Computed values

Crystal, Symmetry, System, Method, Remark, Result
the aqueous cleavage of the Si-N bond of Si(OSiH3)(NH2)2-NHSiH3 (a cluster model of silicon oxynitride) by H2PO4⁻, -, "3 further explicit waters, etchant at 1 mol/L, associative path", ωB97M-V/SMD//B3LYP-D4, this method missed its lab check; ωB97M-V's Si-N barriers are far below those from measured etch rates, "Gibbs energy barrier at 25 °C (largest rise from the reactants or any minimum reached first) 33.0 kJ/mol; log10 of the Eyring rate per bond in s⁻¹ (25 °C, 1 mol/L of etchant) 7.0; log10 of the second-order Eyring rate constant per bond in L mol⁻¹ s⁻¹ (25 °C, dilute limit) 7.0"
amorphous InGaZnO_x (In/Ga/Zn molar ratio 2/3/1), -, "O atom (bonded to 1 In and 2 Ga; 3.29 Å from the defect) at interstitial H (charge +1; as a hydroxyl; nearest metals Ga at 2.3 Å, Ga at 2.6 Å, In at 2.6 Å, In at 3.0 Å and Ga at 3.0 Å)", r2SCAN meta-GGA, "not checked against measurements; a learned potential made the glass; without the cell's charged background, about 0.2 eV higher per unit of positive charge; with the core hole its sign may differ", initial-state O 1s binding-energy shift (relative to its element's mean in the defect-free film) 0.58 eV; initial-state O 1s binding-energy shift (relative to the same atom without the defect) 0.04 eV
otherwise clean Si(111)-2×2 with adatoms, -, "reaction F* + H* → HF(g) (recombinative desorption) at an adatom and the nearest rest atom (Ge-F and Ge-H), cell cross-section 1.54 nm² parallel to the surface", rev-vdW-DF2//r2SCAN+rVV10, not checked against measurements, "reaction energy (to the separated products) 1.09 eV; reaction energy (to the adsorbed products, before desorption) 1.35 eV; desorption energy of the gaseous product -0.26 eV"
adsorbate-free Ir (111) facet, -, "surface Ir atom (bonded to 9 Ir, and to C of the adsorbate; 0.2 Å above the adsorbate-free surface's top heavy atom) beside the adsorbed product of the step Ni(CO)4 → Ni(CO)3* + CO*, areal coverage of 0.98 per square nanometer", PBEsol ΔSCF on r2SCAN+rVV10 geometries, "its lab check passed, but had no case like this; the product may have lower forms", "core-level Ir 4f7/2 binding energy (from the Fermi level, calibrated to one measured line) 60.97 eV; core-level Ir 4f7/2 binding-energy shift (relative to the substrate's own line) 0.16 eV"
sapphire (Al₂O₃), -, "chlorine–silicon defect pair (Cl_O–Si_Al), charge -1, spin 1/2, about C1 symmetry, nucleus: O with 3 Al at 1.83 to 1.94 Å and 1 Si at 1.84 Å, 1.84 Å from the atom with the most spin", DD-PBE0 on HSE06 geometries, -, isotropic ¹⁷O hyperfine coupling a -55.9 MHz; axial ¹⁷O hyperfine coupling b (A∥ = a + 2b) -9.65 MHz; quadrupole coupling eQVzz/h of ¹⁷O -1.83 MHz; net spin on the atom (in its Voronoi cell) 0.066 electrons
InGaZnO₄, "P2/m, #10", "lithium–magnesium defect pair (Li_Zn–Mg_Zn), Ga and Zn ordered in rows, charge 0, spin 1/2, about C1 symmetry, nucleus: Mg with 5 O at 1.97 to 2.17 Å, part of the defect, 4.1 Å from the atom with the most spin", PBEsol on HSE06 geometries, -, quadrupole coupling eQVzz/h of ²⁵Mg -2.64 MHz; net spin on the atom (in its Voronoi cell) 0.000 electrons
platinum in place of an tantalum atom in amorphous Ta₄₀W₃₅Si₂₅, -, mean of the per-site values, r2SCAN meta-GGA, a learned potential made the glass, Bader charge of Pt -1.32 e; Bader volume of Pt 19.6 Å³; magnetic moment of Pt 0 μB; distance from Pt to its nearest atom 2.46 Å
hydroxylated wurtzite ZnO(0001) surface with 5.6 OH per nm² in bridge sites, -, "Ga atom (in CH4GaO; bonded to O and C, and to 2 O of the surface) of the adsorbed product of the step O-GaMe2* + H2O → O-GaMe(OH)* + CH4 (earlier: GaMe3 binds at O-H and loses Me as CH4), areal coverage of 0.92 per square nanometer", PBEsol ΔSCF on r2SCAN+rVV10 geometries, "its lab check passed, but had no case like this; the slab has an unscreened polarization field; the slab's own field lowers the top's lines by roughly 0.2 eV against the substrate's; its calibration, in a metal, may not carry over; the product may have lower forms", "core-level Ga 2p3/2 binding energy (from the vacuum level of the adsorbate-free surface, calibrated to one measured line) 1120.17 eV"
adsorbate-free Ru (0001) facet, -, "C atom (bonded to 3 H and C; one of 3 alike) of intact adsorbed dicobalt hexacarbonyl tert-butylacetylene, areal coverage of 0.63 per square nanometer", r2SCAN+rVV10, "partly dissociated, with a bond stretched by over 18%", bond length C-H 1.09 Å; bond length C-C 1.54 Å; height above the adsorbate-free surface's top heavy atom 4.1 Å
GaN(0001)–Al₂O₃ interface structure, -, N atom (bonded to 3 Ga at 1.85 Å; 2.1 Å from the defect's centre; 3.5 Å into the GaN from the interface at the N face (000-1) of GaN) at a Ga vacancy (charge -2; spin moment 1 μB; 4.2 Å into the GaN from the interface at the N face (000-1) of GaN) in a stack, r2SCAN ΔSCF on HSE06 geometries, atoms' shifts narrowly missed their lab check; one small model of the interface; the glass has partly ordered; the mean of any spin-split line, core-level N 1s binding-energy shift (relative to the same atom without the defect) -2.12 eV
transition state for the gas-phase protolysis reaction SiBr₂(OCH₃)₂ + CH₃OH → SiBr(OCH₃)₃ + HBr, -, singlet pathway, ωB97X-D3(BJ), -, Si-Br distance (breaking bond) 2.72 Å; Si-Br Mayer bond order (breaking bond) 0.54; H-O distance (breaking bond) 1.02 Å; H-O Mayer bond order (breaking bond) 0.75; Si-O distance (forming bond) 1.79 Å; Si-O Mayer bond order (forming bond) 0.79
wurtzite-phase Al₀.₆₇Sc₀.₃₃N(0001) layer between two iridium (111) contacts held at the same potential, -, "8 cation planes thick, ordered alloy with zigzag chains of the rarer cation, fcc Ir strained to fit the film, abrupt single-domain model, polarized from bottom to top, with one N moved from the film's outermost layer into the electrode at the top interface, one per 55 Å², neutral cell, planes counted from the interface that the polarization points away from", r2SCAN+rVV10, not checked against measurements, out-of-plane polar cation-anion offset in cation plane 1 0.46 Å; out-of-plane polar cation-anion offset in cation plane 2 0.50 Å; out-of-plane polar cation-anion offset in cation plane 3 0.49 Å; out-of-plane polar cation-anion offset in cation plane 4 0.49 Å; out-of-plane polar cation-anion offset in cation plane 5 0.50 Å; out-of-plane polar cation-anion offset in cation plane 6 0.49 Å
Pb₂ZrTiO₆, "R3m, #160", "silver dopant on a lead site (Ag_Pb), Wyckoff 3a site, 9-fold coordinated by O, mean neighbour distance 2.77 Å", r2SCAN meta-GGA, the spin is unsure, unpaired electrons (charge +1) 0.0; unpaired electrons (charge 0) 1; unpaired electrons (charge -1) 0.0
α-cristobalite SiO₂(101) with 4.9 NH₂ per nm², -, "etch step (*O)2SiF2 + HF(g) + NH3(g) → (*O)SiF3 + *OH + NH3(g) (HF breaking the Si-O back bond, with NH3 as the proton's relay; once the site has reacted with 1 HF), computational cell spanning 1.63 nm² in the surface plane", r2SCAN+rVV10, "the surface is metastable, as it has a lower form", "highest occupied level of the slab (before the step, relative to vacuum) -6.10 eV; lowest unoccupied level of the slab (before the step, relative to vacuum) -0.73 eV"
amorphous InGaZnO_x (In/Ga/Zn molar ratio 4/1/1), -, "In atom (bonded to 5 O; to 6 O without the defect; 3.64 Å from the defect) at two interstitial H from a split H2 (charge 0; as one H on metal and a hydroxyl; the metals nearest to either H are In at 1.8 Å, In at 2.6 Å, In at 2.6 Å, In at 2.6 Å and In at 2.7 Å)", LAK on r2SCAN geometries, "such values missed their lab check, which had only other elements; a learned potential made the glass", quadrupole coupling C_Q of ¹¹⁵In -129 MHz
the reaction SiCl4* → SiCl3* + Cl* on Ni/Si-terminated NiSi(111) precovered with 1.9 dmap per nm², -, "1.54 nm² cell, dmap: 1-dimethylamino-2-propoxide", harmonic transition-state theory on optB88-vdW//rev-vdW-DF2, "the same calculation in rev-vdW-DF2 missed its lab check on clean surfaces' barriers; the layer has a lower arrangement that the search missed; DFT didn't follow the whole path; may be too fast, as any rise to the separated fragments isn't counted", "log10 of the forward rate constant in s⁻¹ (200 °C) 8.3; log10 of the forward rate constant in s⁻¹ (300 °C) 9.0; log10 of the forward rate constant in s⁻¹ (400 °C) 9.5; log10 of the reaction probability per collision from the gas (300 °C, if the layer doesn't block it) -1.7"
4H-SiC, "P6₃mc, #186", "silicon–vacancy defect pair (Si_C–V_C), 4H polytype, charge -1, C1 symmetry, local vibrational mode: the highest of 2, mainly a stretch of Si-Si, in a phonon gap", r2SCAN meta-GGA, -, share of the mode's kinetic energy (on the defect's Si) 0.42; share of the mode's kinetic energy (on a Si 2.16 Å from the defect's Si) 0.28; share of the mode's kinetic energy (on a Si 2.17 Å from the defect's Si) 0.10; share of the mode's kinetic energy (on a Si 2.20 Å from the defect's Si) 0.03; angle of the motion from the c axis (for the defect's Si) 19 degrees
the reaction Al(CH3CH(CH2)CH3)(MeCp)* → Al(MeCp)* + CH3CH(CH2)CH3* on Al-terminated D023-ZrAl3(110), -, -, RPBE//rev-vdW-DF2, this method puts whole depositions too far uphill, reaction energy (each species adsorbed separately) -0.41 eV
Cl at the Σ3 (111)[1-10] symmetric tilt grain boundary (coherent twin) in fcc Rh, -, "substituting for Rh, 1.33 solute atoms per nm²", LAK + Landauer transport, the same calculation in r2SCAN missed its lab check on pure metals' clean boundaries; may not be converged, specific resistance added to the clean boundary's 0.0844 fΩ m²; specific resistance 0.152 fΩ m²; mean electron reflection probability 25.3 %; Landauer conductance per area 1.670 ×10¹⁵ S/m²
adsorbate-free β-Ga₂O₃(010) surface, -, "band of the Mo-O stretch of O bonded to Mo (one mode per cell) at the reacting site after the step MoO2Cl2 → MoO2Cl* + Cl*, cell covering 1.4 square nanometres", DFT (PBEsol), "not checked against measurements; other bonds also changed, which the equation doesn't show; the product may have lower forms", "infrared intensity (per cell, field normal to the surface) 56 km/mol"
O interstitial near the SiO₂/4H-SiC(11-20) interface, -, "interface 1, 0.0 Å into a-SiO₂, charge +2: bonded to 3 Si, charge -2: bonded to 2 Si, E_F at VBM of 4H-SiC, against gas-phase O₂ molecules", HSE06 hybrid DFT, one site in one model; includes a wider rearrangement of the stack; the defect moves or rebonds away from this site; its depth differs with its charge; not checked against measurements, formation energy (charge +2) -2.93 eV; formation energy (charge +1) -1.58 eV
adsorbed Al(CH₃)₂Cl on the mixed Al/Ni-terminated (110) surface of NiAl with an ethylcyclopentadienyl (EtCp) precoverage of 3.0 per nm², -, 1.64 nm² of surface per periodic cell, rev-vdW-DF2, it may split as it lands, net Bader charge on the adsorbate -0.03 e; work function change on adsorption 0.49 eV; highest harmonic wavenumber of the adsorbate 3006 cm-1
adsorbate-free GaSb(110), -, "reaction P2(g) → P2* (adsorption of a growth species), cell cross-section 1.58 nm² parallel to the surface", HSE06-D3(BJ)//r2SCAN+rVV10, not checked against measurements; includes a rearrangement of the surface, adsorption energy (negative if bound) -1.57 eV
"loss of one F atom from adsorbed SiF₂N(CH₃)₂ to the Si/Ti-terminated Ti₅Si₃(0001) surface, leaving SiFN(CH₃)₂* and F*", -, -, optB88-vdW//rev-vdW-DF2, not checked against measurements; the program warned about an electronic state, reaction energy (each species adsorbed separately) -0.93 eV